First-principles data

| Compound | Space group | System | Method | Remark | Result |
|---|---|---|---|---|---|
| Si3Ge2C3 | Cmm2 | - | PBE0 | doubtful: it includes the strain energy of another functional's geometry | enthalpy of mixing ΔH_mix from the P-43m end members Si5C3 and Ge5C3 28.01 meV atom⁻¹ |
| ZnBi (010) surface | Pbca | slab thickness = 7.9 Å | r2SCAN+D3(BJ) | - | CBM depth below vacuum 4.13 eV |
| ordered PbSe0.2Te0.8 (11-20) surface | R-3m | slab thickness = 4.5 Å | GGA-PBEsol | - | average nearest-neighbor distance ⟨d_NN⟩ 2.959 angstrom; distance between the top and bottom atomic planes of the slab 2.536 angstrom; closest atom–atom distance 2.821 angstrom |
| r-boron nitride | R3m | Vac_N^{0}, 32-atom supercell, B-rich conditions | LDA | doubtful: it includes the strain energy of another functional's geometry | ΔE_f 5.42 eV |